DFT results

Calculations on trigonal HgSe$_{7}$TeZn$_{7}$ [P3m1] (using the Cd$_{7}$HgSe$_{7}$Te cell parameters) with hybrid DFT (HSE06) yield a calculated smallest direct gap of 0.660 eV.
With PBEsol+U, we obtain for monoclinic Cu$_{2}$SSe$_{3}$SiZn [Cm] a calculated smallest direct gap of 0.956 eV.
Calculations on 2H-YCuO2 [P63/mmc] (+1.2% biaxial strain in the (10-10) plane) with DD-RSH-CAM yield a calculated smallest direct gap of 5.081 eV.
Calculations on YAlO3 [Pnma] with hybrid DFT (HSE06) yield a calculated smallest direct gap of 7.481 eV.